1. Mg7Y3Ru [P63/mmc], Ir substituting for Ru, 1 in 4: GGA-PBEsol substitution energy E_sub -0.98 eV
2. tetragonal Co3Ir4Ru(110) slab [P4/mmm], film 5.6 angstroms in thickness: vdW-DF-cx (remark: doubtful: it includes the strain energy of another functional's geometry) γ_surf 3.78 J/m^2
3. orthorhombic Al2CuIr [Cmme], Ir-site Pb (PbIr), 1 of 8 replaced: GGA-PBEsol DOS near EF (about ±0.4 eV) 0.280 states/eV per atom
4. tetragonal Au4LaBa(100) slab [I-4m2], film 6.3 angstroms in thickness: r²SCAN ⟨dNN⟩ 2.889 angstrom, height difference between the highest and lowest nuclei in the film 4.954 angstrom, shortest interatomic distance 2.730 angstrom
5. trigonal Ba2SeH2 [P-3m1]: GGA-PBEsol hole effective mass mh* harmonically averaged over directions 0.634 m0, shear modulus (VRH average) 18.81 GPa, E_Hill 47.64 GPa, stiffness matrix element C11 56.52 GPa, stiffness matrix element C12 19.11 GPa
6. monoclinic Al9LaCa2 [C2/m], neutral interstitial La (La_i), supercell size: 36 atoms: GGA-PBEsol DOS near EF (about ±0.4 eV) 0.456 states/eV per atom
7. triclinic AsNbO4 [P-1]: SevenNet-0+D3(BJ) (machine-learned potential) bulk modulus K 45 GPa
8. monoclinic ordered AlAs0.5Sb0.5 [Cm], Sb-site Ge (GeSb) (site 2 of 3), 1 of 8 replaced: MS-PBEl DOS near EF (about ±0.4 eV) 0.309 states/eV per atom